Simulation summary

With DFT-r2SCAN, we obtain for the lanthanum cobalt gallium carbide La2CoGaC (space group P4/mmm) a mean Bader basin volume (La) of 23.0 Å³, a mean Bader basin volume (Co) of 17.6 Å³, a mean Bader basin volume (Ga) of 29.6 Å³ and a mean Bader basin volume (C) of 14.0 Å³. With r2SCAN+rVV10, we obtain for Ba2OSe (space group Pmn2_1) a bulk over shear modulus of 2.49, a longitudinal sound speed of 3.73 km/s, a transverse sound speed of 1.90 km/s, a mean sound speed of 2.13 km/s, a Debye temperature of 208 K and a minimum lattice thermal conductivity of 0.45 W/(m K). Calculations on intermetallic Li3ScCd4 (space group P4/mmm) with DFT-r2SCAN yield a unscreened plasma energy of free electrons of 5.95 eV, a least unscreened plasma energy over polarisations of 5.67 eV, a lowest plasmon of 10.49 eV, a plasmonic quality −ε1/ε2 at 633 nm of 0.63, a sunlight absorbed by an opaque piece of 27 % and a daylight through a 10 nm film of 28 %. With DFT-HSE06, we obtain for the potassium aluminum sulfide KAl5S8 (space group C2/m) a computed band gap of 3.22 eV. Calculations on the rubidium manganese scandium selenide RbMnScSe3 (space group Cmcm) with DFT-r2SCAN yield a mean spins with what they induce (Mn) of 4.85 μB. With DFT-HSE06, we obtain for Rb3Li2YF9 (space group P-3m1) a computed band gap of 0.00 eV. With DFT-r2SCAN, we obtain for the niobium manganese silicide Nb2Mn3Si (space group P6_3/mmc) a volume of 13.7 Å³ per atom. With r2SCAN+U+rVV10, we obtain for RbMoBr6 (space group C2/c) a magnetisation of 0.045 T. Calculations on the lanthanum nickel silicide LaNi2Si (space group Cmcm) with DFT-r2SCAN yield a mean Bader basin volume (La) of 20.9 Å³, a mean Bader basin volume (Ni) of 16.2 Å³ and a mean Bader basin volume (Si) of 15.6 Å³. With DFT-r2SCAN, we obtain for the scandium gallium antimonide Sc6Ga5Sb (space group Cmmm) a field gradient Vzz (Sb) of -14.8 ×10²¹ V/m², a field gradient's asymmetry (Sb) of 0.24, a quadrupole coupling size (Sb) of 194 MHz and a highest NQR line (Sb) of 57.6 MHz. Calculations on the calcium cerium titanium oxide Ca3CeTi4O12 (space group Pm) with r2SCAN+U yield an electrons per atom (filled shells, Ce 5d) of 1.2, a band centre from the Fermi level (filled shells, Ce 5d) of -6.01 eV, an electrons per atom (filled shells, Ce 4f) of 1.2, a band centre from the Fermi level (filled shells, Ce 4f) of -1.34 eV, an electrons per atom (filled shells, Ti 3d) of 2.0 and a band centre from the Fermi level (filled shells, Ti 3d) of -5.94 eV. With r2SCAN+rVV10, we obtain for KPb2NpCl8 (space group P2/m) an electron effective mass of 9.20 electron masses. Calculations on the barium calcium sulfide BaCaS2 (space group P6_3/mmc) with r2SCAN+rVV10 yield a mean Bader charge (Ba) of 1.42 e, a mean Bader charge (Ca) of 1.53 e and a mean Bader charge (S) of -1.48 e. Calculations on the potassium cerium holmium sulfide K2CeHo2S6 (space group C2/m) with r2SCAN+rVV10 yield a formation energy of -2.13 eV per atom. Calculations on the bismuth copper titanium oxide Bi2CuTiO6 (space group P2_1/c) with DFT-r2SCAN yield a bulk modulus of 122 GPa. Calculations on TaFeIr2 (space group P4/mmm) with DFT-r2SCAN yield a mean Bader charge (Ta) of 1.63 e, a mean Bader charge (Fe) of 0.45 e and a mean Bader charge (Ir) of -1.04 e. With DFT-r2SCAN, we obtain for intermetallic Y3Cu2In9 (space group Immm) a wavelength (dip in reflectance) of 510 nm and a reflectance (dip in reflectance) of 59 %. Calculations on double perovskite Nd2MgTiO6 with DFT-r2SCAN yield a hole mass (at 8° from the normal to the ab plane) of 2.9 m_e, a hole mass (along b) of 3.4 m_e and a hole mass (at 8° from a) of 4.5 m_e. With DFT-r2SCAN, we obtain for Co2Ir3 (space group R-3m) a largest spin moment within a sphere of 2.01 μB. Calculations on the barium rhodium germanide BaRhGe (space group P2_1/c) with DFT-r2SCAN yield a permittivity at 633 nm (ε1) of 1.7 and a permittivity at 633 nm (ε2) of 11. With DFT-r2SCAN, we obtain for intermetallic AcCuGa6 (space group P4/mmm) a reflectance (450 nm) of 62 %, a reflectance (550 nm) of 59 %, a reflectance (633 nm) of 58 % and a reflectance (650 nm) of 59 %. Calculations on NaGeCl3 (space group P21/c) with r2SCAN+rVV10 shifted to the HSE06 gap yield a refractive index at 589 nm (at 34° from a) of 1.84, a refractive index at 589 nm (at 19° from c) of 1.87 and a refractive index at 589 nm (along b) of 1.94. Calculations on Cu2MnSnTe2Se2 (space group C2) with r2SCAN+rVV10 yield a mean spins with what they induce (Mn) of 5 μB. With DFT-r2SCAN, we obtain for intermetallic Ti6AuZn (space group Pm-3) a states at the Fermi level of 1.07 per eV per atom.